Q: What does PBE0-D3(BJ)/SMD//B3LYP-D4 give for the aqueous cleavage of the Si-O bond of Si(CH3)3-OSi(OH)3 (a cluster model of a silylated oxide or low-k film) by water (helped by ethylenediamine) (3 further explicit waters, etchant at 1 mol/L, associative path) (remark: this method missed its lab check)?
A: The free energy of the pre-reaction complex with respect to the isolated reactants at 25 °C is -5.1 kJ mol⁻¹, the ΔG‡(TS1) vs. separated reactants (Si–O formation, 25 °C) is 89.4 kJ mol⁻¹, the ΔG(INT) vs. separated reactants (adduct, 25 °C) is 77.9 kJ mol⁻¹, the ΔG$_{TS2}$ relative to the free reactants (Si-O breaking, T = 25 °C) is 79.1 kJ mol⁻¹ and the ΔG of the product complex vs. separated reactants (25 °C) is 9.9 kJ mol⁻¹.

Task: estimate the PBE0-D3(BJ)/SMD//B3LYP-D4 result for the aqueous cleavage of the B-O bond of B(OH)2-OPO(OH)2 (a cluster model of borophosphosilicate glass) by water (3 further explicit waters, in pure water, associative path) (remark: this method missed its lab check).
Answer: free energy of the pre-reaction complex with respect to the isolated reactants at 25 °C -20.8 kJ mol⁻¹, ΔG‡(TS1) vs. separated reactants (B–O formation, 25 °C) 9.2 kJ mol⁻¹, relative Gibbs energy of intermediate 1 (adduct, 25 °C, separated reactants = 0) -3.8 kJ mol⁻¹, ΔG of the second intermediate vs. separated reactants (adduct, 25 °C) -7.0 kJ mol⁻¹, ΔG‡ for B-O bond cleavage via TS3 measured from the separated reactants at 25 °C 3.1 kJ mol⁻¹ and ΔG of the product complex vs. separated reactants (25 °C) -35.6 kJ mol⁻¹

Q: What does PBE0-D3(BJ)/SMD//B3LYP-D4 give for the aqueous cleavage of the Si-C bond of Si(OH)3-CH=CH2 (a cluster model of a low-k film, as made or after a plasma) by HF (3 further explicit waters, etchant at 1 mol/L, associative path) (remark: this method missed its lab check)?
A: The free energy of the pre-reaction complex with respect to the isolated reactants at 25 °C is 13.3 kJ mol⁻¹, the Gibbs free energy difference ΔG at 25 °C of transition state 1 (Si-F formation accompanied by H transfer) with respect to the sum of the isolated reactants is 62.7 kJ mol⁻¹, the ΔG(INT) vs. separated reactants (adduct, 25 °C) is 55.7 kJ mol⁻¹, the ΔG of TS2 vs. separated reactants (Si–C cleavage + H transfer, 25 °C) is 130.1 kJ mol⁻¹ and the ΔG of the product complex vs. separated reactants (25 °C) is -91.1 kJ mol⁻¹.

Q: What does ωB97M-V/C-PCM//B3LYP-D4 give for the aqueous hydrolysis of the Si-O bond of Si(NH$_2$)(OH)$_2$-OSiH$_3$ (SiON cluster model) assisted by H$_3$PO$_4$ (3 further explicit waters, etchant at 1 mol/L, associative path) (remark: this method missed its lab check)?
A: The free energy of the pre-reaction complex with respect to the isolated reactants at 25 °C is 7.8 kJ mol⁻¹, the ΔG‡(TS1) vs. separated reactants (Si–O formation, 25 °C) is 14.6 kJ mol⁻¹, the relative Gibbs energy of intermediate 1 (adduct, 25 °C, separated reactants = 0) is 14.5 kJ mol⁻¹, the ΔG of the second intermediate vs. separated reactants (adduct, 25 °C) is -0.6 kJ mol⁻¹, the relative Gibbs energy of intermediate 3 (adduct, 25 °C, separated reactants = 0) is 21.4 kJ mol⁻¹ and the fourth transition-state free energy with respect to infinitely separated reactants (silicon–oxygen bond cleavage, 25 °C) is 44.4 kJ mol⁻¹.

Task: estimate the ωB97M-V/C-PCM//B3LYP-D4 result for the aqueous cleavage of the B-O bond of [B(OH)F2-OSiH3]⁻ (a cluster model of borosilicate glass) by water (helped by H3PO4) (3 further explicit waters, etchant at 1 mol/L, dissociative path) (remark: this method missed its lab check).
Answer: free energy of the pre-reaction complex with respect to the isolated reactants at 25 °C 5.6 kJ mol⁻¹, Gibbs energy of the first transition state relative to the separated reactants (B-O breaks and H transfer, 25 °C) 72.3 kJ/mol, ΔG of INT relative to isolated reactants at 25 °C (bond broken, vacated site empty) 53.0 kJ mol⁻¹ and ΔG of the product complex vs. separated reactants (25 °C) 13.8 kJ mol⁻¹

Task: estimate the ωB97M-V/C-PCM//B3LYP-D4 result for Ga–O bond rupture by aqueous HCl attack on gallium silicate modeled as the [Ga(OH)$_3$–OSi(OH)$_3$]⁻ cluster (3 further explicit waters, etchant at 1 mol/L, its parts already together, a path on which the metal first binds the new group) (remark: this method missed its lab check; includes the metal's uptake of water; the metal may hold too few waters; forms with a further bridge, which can be much lower, were left out).
Answer: free energy of the pre-reaction complex with respect to the isolated reactants at 25 °C -46.6 kJ mol⁻¹, Gibbs free energy change from the separated reactants to the bond-intact intermediate bearing a new non-water ligand on the metal center at 25 °C -63.6 kJ mol⁻¹, relative Gibbs energy of TS2 (Ga-O cleavage and H transfer, 25 °C, separated reactants = 0) -24.4 kJ mol⁻¹ and ΔG of the product complex vs. separated reactants (25 °C) -48.1 kJ mol⁻¹

Q: What does r²SCAN-D4/SMD//B3LYP-D4 give for ethylenediamine-assisted hydrolysis of the Si–N bond in the silicon nitride cluster model Si(NHSiH$_3$)$_2$(OH)-NHSiH$_3$ in aqueous solution (3 further explicit waters, etchant at 1 mol/L, associative path) (remark: this method missed its lab check)?
A: The free energy of the pre-reaction complex with respect to the isolated reactants at 25 °C is 6.0 kJ mol⁻¹, the ΔG‡(TS1) vs. separated reactants (Si–O formation, 25 °C) is 60.0 kJ mol⁻¹, the relative Gibbs energy of intermediate 1 (adduct, 25 °C, separated reactants = 0) is 49.7 kJ mol⁻¹, the ΔG of the second intermediate vs. separated reactants (adduct, 25 °C) is 39.5 kJ mol⁻¹, the Gibbs free energy change at 25 °C from the isolated reactants to the third transition state (transfer of hydrogen) is 52.2 kJ mol⁻¹ and the relative Gibbs energy of intermediate 3 (adduct, 25 °C, separated reactants = 0) is 26.0 kJ mol⁻¹.

Q: What does ωB97M-V/SMD//B3LYP-D4 give for the combined attack of HF and H$_3$O⁺ on a Si(CH$_3$)(NH$_2$)$_2$-NHSiH$_3$ cluster representing SiCN with Si–N bond rupture in aqueous medium (3 further explicit waters, etchant at 1 mol/L, its parts already together, associative path) (remark: this method missed its lab check)?
A: The free energy of the pre-reaction complex with respect to the isolated reactants at 25 °C is -36.5 kJ mol⁻¹, the ΔG‡(TS1) vs. separated reactants (Si–F formation, 25 °C) is -29.3 kJ mol⁻¹, the relative Gibbs energy of intermediate 1 (adduct, 25 °C, separated reactants = 0) is -104.2 kJ mol⁻¹, the ΔG of the second intermediate vs. separated reactants (adduct, 25 °C) is -52.2 kJ mol⁻¹, the relative Gibbs energy of intermediate 3 (adduct, 25 °C, separated reactants = 0) is -87.2 kJ mol⁻¹ and the ΔG of the product complex vs. separated reactants (25 °C) is -142.0 kJ mol⁻¹.

Task: estimate the LC-ωPBE-D3(BJ)/SMD//B3LYP-D4 result for H$_3$PO$_4$-induced splitting of GaCl$_2$(H$_2$O)-AsH$_2$ (GaAs model cluster) at its Ga–As bond under aqueous conditions (3 further explicit waters, etchant at 1 mol/L, a path on which the metal first binds the new group) (remark: this method missed its lab check; includes the metal's uptake of water; the metal may hold too few waters).
Answer: free energy of the pre-reaction complex with respect to the isolated reactants at 25 °C 7.5 kJ mol⁻¹, ΔG‡(TS1) vs. separated reactants (Ga–O formation, 25 °C) 40.9 kJ mol⁻¹, G$_{rel}$ of the 1st intermediate (intact bond, new metal-bound group other than H2O, T = 25 °C, referenced to separated reactants) -21.3 kJ mol⁻¹, ΔG(TS2, 2 H transfers) vs. separated reactants at 25 °C 24.7 kJ mol⁻¹, Gibbs free energy of the second intermediate (bond intact, new non-water ligand on the metal) relative to the separated reactants at 25 °C -14.4 kJ mol⁻¹ and ΔG‡ for Ga-As bond cleavage via TS3 measured from the separated reactants at 25 °C -0.5 kJ mol⁻¹

Task: estimate the ωB97M-V/C-PCM//B3LYP-D4 result for the aqueous cleavage of the Si-O bond of Si(OH)3-OPO(OH)2 (a cluster model of phosphosilicate glass) by HF (3 further explicit waters, etchant at 1 mol/L, associative path) (remark: this method missed its lab check).
Answer: free energy of the pre-reaction complex with respect to the isolated reactants at 25 °C -2.5 kJ mol⁻¹, Gibbs free energy difference ΔG at 25 °C of transition state 1 (Si-F formation accompanied by H transfer) with respect to the sum of the isolated reactants 33.8 kJ mol⁻¹, ΔG(INT) vs. separated reactants (adduct, 25 °C) -12.1 kJ mol⁻¹, ΔG$_{TS2}$ relative to the free reactants (Si-O breaking, T = 25 °C) -7.3 kJ mol⁻¹ and ΔG of the product complex vs. separated reactants (25 °C) -24.0 kJ mol⁻¹

Q: What does PBE0-D3(BJ)/SMD//B3LYP-D4 give for the aqueous cleavage of the Si-O bond of Si(CH3)3-OSi(OH)3 (a cluster model of a silylated oxide or low-k film) by HF with H3PO4 (3 further explicit waters, etchant at 1 mol/L, its parts already together, direct path with no adduct) (remark: this method missed its lab check)?
A: The free energy of the pre-reaction complex with respect to the isolated reactants at 25 °C is 9.6 kJ mol⁻¹, the ΔG(TS) vs. isolated reactants at 25 °C (Si–F formation, Si–O scission, 2 H transfers) is 94.7 kJ mol⁻¹ and the ΔG of the product complex vs. separated reactants (25 °C) is 9.4 kJ mol⁻¹.

Q: What does ωB97M-V/C-PCM//B3LYP-D4 give for the aqueous reaction in which H$_2$O$_2$ oxidizes the germanium cluster model GeH(GeH$_3$)$_2$-H at its Ge–H bond (6 further explicit waters, etchant at 1 mol/L, one-step oxidation) (remark: this method missed its lab check)?
A: The free energy of the pre-reaction complex with respect to the isolated reactants at 25 °C is 48.3 kJ mol⁻¹ and the ΔG of the product complex vs. separated reactants (25 °C) is -329.2 kJ mol⁻¹.